First-principles data

Within HSE, an indium-for-lead substitution (In_Pb) (next to 6 Te) in Sn3Pb3SeTe5 (P2/m, #10) (1 in every 6 substituted) is found to have a calculated gap between the highest occupied and lowest unoccupied levels of 0.000 eV.

An antimony-for-sulfur substitution (Sb_S) (4-fold site) in Ta2MgS4 (Imm2, #44) (1 in every 20 substituted) was studied in AM05, where its calculated gap between the highest occupied and lowest unoccupied levels equals 0.000 eV.